Computed values

DFT (PBEsol) gives a neutral Ba vacancy defect (site 2 of 2) in Ba₂NiGe [R3m] (28-atom supercell) a density of states within about 0.4 eV of the Fermi energy of 0.884 states/eV per atom.
DFT (LDA) predicts that a neutral Mg-on-Zr antisite (next to 4 Mg, 2 Sc and 6 Zr) in MgScZr2 [Pmm2] (32-atom cell) has a density of states within about 0.4 eV of the Fermi energy of 1.155 states/eV per atom.
HSE12s gives TiCo₂NiSi₅ [P3m1] a density of states within about 0.4 eV of the Fermi energy of 0.287 states/eV per atom.
In experiments on undoped K2Sn2S5 (monoclinic, C2/c), the band gap is 2.36 eV. HSE03 gives Se substituting for S (site 1 of 3) in K2Sn2S5 [C2/c] (1 in 20) a calculated widest gap in the density of states around E_F of 2.187 eV and a calculated gap between the highest occupied and lowest unoccupied levels of 2.187 eV.